DFT results

## Co$_3$ZnGa$_3$ (Pmm2, orthorhombic)
r2SCAN results
calculated density: 8.34 g/cm³
energy above the lowest-energy combination of other phases: 14 meV atom⁻¹
cohesive energy per atom: 3.61 eV atom⁻¹
Fermi-level density of states: 0.36 per eV per atom